First-principles data

When CaZn6Ge2 (space group P4/mmm, no. 123) is calculated with N12, the density of states within about 0.4 eV of the Fermi level is 0.271 states/eV per atom.
When Zr2Pt3Se10 (space group P-3m1, no. 164) is calculated with rVV10, the density of states within about 0.4 eV of the Fermi level is 0.209 states/eV per atom.